{"formula": "AgZn3", "sg": "P-6m2", "xc": "DFT (r2SCAN)", "resistivity–mean free path product along the worst axis [×10⁻¹⁶ Ω m²]": 11.0}
{"formula": "FePt2Sn4", "sg": "R-3m", "xc": "DFT (r2SCAN)", "resistivity–mean free path product along the worst axis [×10⁻¹⁶ Ω m²]": 44.7}
{"formula": "Ti2MnPtC", "sg": "P4/mmm", "xc": "DFT (r2SCAN)", "resistivity–mean free path product along the worst axis [×10⁻¹⁶ Ω m²]": 39.6}
{"formula": "Y3ZnGa2", "sg": "P-3m1", "xc": "DFT (r2SCAN)", "resistivity–mean free path product along the worst axis [×10⁻¹⁶ Ω m²]": 24.4}
{"formula": "Nb2VRh", "sg": "P42/mmc", "xc": "DFT (r2SCAN)", "resistivity–mean free path product along the worst axis [×10⁻¹⁶ Ω m²]": 21.1}
{"formula": "ThMgHg", "sg": "P-62m", "xc": "DFT (r2SCAN)", "resistivity–mean free path product along the worst axis [×10⁻¹⁶ Ω m²]": 107}
{"formula": "PrMgGa", "sg": "P-62m", "xc": "DFT (r2SCAN)", "resistivity–mean free path product along the worst axis [×10⁻¹⁶ Ω m²]": 235}
{"formula": "Pd3Se", "sg": "Immm", "xc": "DFT (r2SCAN)", "resistivity–mean free path product along the worst axis [×10⁻¹⁶ Ω m²]": 14.9}
{"formula": "Sc3CrMn8", "sg": "P1", "xc": "DFT (r2SCAN)", "resistivity–mean free path product along the worst axis [×10⁻¹⁶ Ω m²]": 67.2}
{"formula": "Sc4RuAl", "sg": "C2/c", "xc": "DFT (r2SCAN)", "resistivity–mean free path product along the worst axis [×10⁻¹⁶ Ω m²]": 26.4}
{"formula": "CaLaFe2O6", "sg": "Pmn21", "xc": "r²SCAN+U", "resistivity–mean free path product along the worst axis [×10⁻¹⁶ Ω m²]": 41.2, "current spin polarization [%]": 100}
{"formula": "Ni2HfTe3", "sg": "P21/m", "xc": "r²SCAN+rVV10", "resistivity–mean free path product along the worst axis [×10⁻¹⁶ Ω m²]": 72.4, "current spin polarization [%]": 13}